Calculated properties

Compound	System	Theory	Remark	Result
bare TiN(100)	one impact of a neutral 50 eV Ar atom, incident at 55° from the normal, on a line that passes 1.00 Å from N at the top and 0.68 Å from Ti 0.2 Å below the top, slab at 0 K, at the moment of the greatest force on the projectile	r2SCAN+rVV10 on r2SCAN geometries	not checked against measurements; one trajectory, not a mean	potential energy (relative to the slab at rest and the projectile far away) 18.05 eV
amorphous Ta$_{4}$N$_{5}$ with one added Sb atom	relaxed from the largest voids, mean over sites	DFT-r2SCAN	a learned potential made the glass	Bader charge of Sb (at rest) -0.42 e; Bader volume of Sb (at rest) 24.3 Å³; magnetic moment of Sb (at rest) 0 μB; distance from Sb to its nearest atom (at rest) 2.55 Å
clean InN (10$\bar{1}$0) facet	reaction GaCl3(g) → GaCl2* + Cl* (dissociative adsorption; GaCl2 goes to the In atom and Cl to the N atom) at two top atoms that face each other across a trough (bare In and bare N), 1.61 nm² cell	r2SCAN+rVV10	a carrier lies partly on the slab's underside	Ga-In distance at the transition state (a bond that the reaction forms) 3.30 Å; Cl-N distance at the transition state (a bond that the reaction forms) 1.93 Å; Ga-Cl distance at the transition state (a bond that the reaction breaks) 4.86 Å; lower bound on the transition state's imaginary frequency 306 cm-1
H_Pd in Pd(111) (site depth 4.5 Å)	H sits at the side of the vacancy, whose formation is included	rev-vdW-DF2	this method missed its lab check on pure metals	substitution energy (H taken from gaseous ½ H2, Pd returned to solid Pd) 1.00 eV